DFT results

## LaGdO3 (P3m1, #156)
PBEsol results
volume per atom: 14.9 Å³/atom